ωB97X-D3(BJ) run on gaseous Y(SH)⁺, doublet, cation of: (sulfanyl)yttrium finished: Y–S distance = 2.407 Å
ωB97X-D3(BJ) run on gaseous Y(SH)2⁻, singlet, anion of: bis(sulfanyl)yttrium finished: yttrium–sulfur distance (centre to ligand) = 2.573 Å, ∠S–Y–S = 148 °
ωB97X-D3(BJ) run on gaseous Y(SH)3, name: tris(sulfanyl)yttrium finished: yttrium–sulfur distance (centre to ligand) = 2.533 Å, ∠S–Y–S = 120 °
ωB97X-D3(BJ) run on gaseous Y(SH), name: (sulfanyl)yttrium finished: Y–S distance = 2.480 Å